Calculated properties

formula  symmetry  system  method  remark  result
Ag2ZnPbSe4  I-42m  at 3 GPa  PET-OMat-S (machine-learned potential)  -  lowest Γ-point phonon frequency excluding acoustic modes (imaginary reported as negative) 24.30 cm⁻¹
Na2HgSiS4  I-42m, tetragonal  -  GGA-PBEsol  -  theoretical lowest direct band-gap energy E_dir 1.749 eV
CuSnSb  Pmn21, orthorhombic  -  r²SCAN  -  volume 22.7 Å3/atom
AgCu2SbTe4  I-42m, tetragonal  -  r2SCAN+SOC  -  volume 29.6 Å3/atom
Ti4Ru3Cu  Pmmm, orthorhombic  -  optB88-vdW  -  electronic DOS in a window of about ±0.2 eV centered on the Fermi energy 0.625 states/eV per atom
CdB2PbO6  R-3  +1.2% biaxial strain in the (10-10) plane  HSE  -  theoretical lowest direct band-gap energy E_dir 3.288 eV
CsCdGaCl6  P312  -  PBEsol+D3(BJ)  -  ΔE_f -1.45 eV/atom
RhPt5  C2/m, monoclinic  -  HSE  -  electronic DOS in a window of about ±0.2 eV centered on the Fermi energy 1.115 states/eV per atom
TaNbAsP  Pc  +0.5% biaxial strain in the (010) plane  Hartree-Fock  -  strain energy 1.120 meV per atom; mean in-plane stress σ_∥ (positive = tensile) 2.097 GPa
Ti3Ru  Immm, orthorhombic  under biaxial strain of -1% in the (001) plane  PET-MAD-S 1.6 (machine-learned potential)  -  volume 15.7 Å3/atom
HfSiO4  P-421m, tetragonal  -  r²SCAN  -  lowest Γ-point phonon frequency excluding acoustic modes (imaginary reported as negative) 88.16 cm⁻¹
Sr2ZnO2Br2  C2/m, monoclinic  -  MACE-MPA-0 (machine-learned potential)  -  Hill shear modulus 18.24 GPa; Hill-averaged Young's modulus 47.77 GPa; isotropic Poisson ratio (VRH) 0.310; polycrystalline longitudinal elastic wave velocity v_l 3.800 km/s; speed of sound (shear waves, polycrystal) 1.995 km/s; Debye temperature from elastic constants 235.7 K
IrSiGe  Pmn21, orthorhombic  -  GGA-PBEsol  -  volume 16.1 Å3/atom
SrGe2Br5Cl  Cm, monoclinic  -  SCAN+rVV10  -  effective mass of electrons 0.66 m0
PbB2GeO6  R-3, rhombohedral  -  GGA-PBEsol  -  volume 11.0 Å3/atom
LuAlNb2O8  Cm, monoclinic  -  GGA-PBEsol  -  effective mass of electrons 1.22 m0
FePtNi  I4mm, tetragonal  under biaxial strain of +2.4% in the (110) plane  GGA-PBEsol  -  lowest Γ-point phonon frequency excluding acoustic modes (imaginary reported as negative) 110.9 cm⁻¹
PbLaS2F  P4/nmm, tetragonal  -  optPBE-vdW  doubtful: the cell is unstable against strain in DFT  elastic stiffness c11 99.34 GPa; elastic stiffness c12 41.81 GPa; elastic stiffness c13 37.04 GPa; elastic stiffness c33 76.28 GPa; elastic stiffness c44 -6.19 GPa
CsSbTeO6  P312, trigonal  -  GGA-PBEsol  -  incompressibility 52 GPa
ScBiS3  R3c, rhombohedral  ε_[1-100] = -1.6%, uniaxial  PET-OMAD-S (machine-learned potential)  without LO-TO splitting  highest Γ-point phonon frequency 332 cm⁻¹
CsAlC2S6  R-3, rhombohedral  -  GGA-PBEsol  -  ΔE_f -0.29 eV/atom
Mg2HgZn2Te5  R3m, rhombohedral  -  HSE  -  theoretical lowest direct band-gap energy E_dir 1.469 eV
NaInSe2  P-3m1, trigonal  under biaxial strain of -2% in the (0001) plane  GGA-PBEsol  without LO-TO splitting  highest Γ-point phonon frequency 217 cm⁻¹
Cd4Cl3FAt4  I-42m  -  r2SCAN+D3(BJ)  -  effective mass of electrons 0.13 m0
TiCu3Al4  P4/mmm, tetragonal  -  SevenNet-l3i5 (machine-learned potential)  doubtful: it relaxed to a cell whose proportions differ from the given one's by over 8%; without LO-TO splitting  highest Γ-point phonon frequency 314 cm⁻¹
CsCdBiCl6  P312, trigonal  -  r²SCAN  -  static dielectric constant ε_0 8.1
Ga3Al2P4As  R3m, rhombohedral  -  r²SCAN  -  hole effective mass (harmonic mean over directions) 0.292 m0
BaRuNiO6  P312  -  PBEsol+DMFT  -  long-time d-shell moment in the paramagnet (maximum over sites) 1.102 Bohr magnetons; maximum short-time (τ = 0) d-shell moment 1.930 Bohr magnetons
MgTl2SeSTe2  P1, triclinic  -  MACE-MPA-0 (machine-learned potential)  -  volume 33.7 Å3/atom
Mg4ZnO5  Immm  -  TM  doubtful  hole effective mass (harmonic mean over directions) 2.155 m0
La2O2S  Pnnm, orthorhombic  -  r²SCAN  -  Γ-point frequency of the computational cell's topmost phonon branch 562.1 cm⁻¹
V3Mo5  P4/mmm, tetragonal  under biaxial strain of -0.5% in the (001) plane  r²SCAN  -  lowest Γ-point phonon frequency excluding acoustic modes (imaginary reported as negative) 69.16 cm⁻¹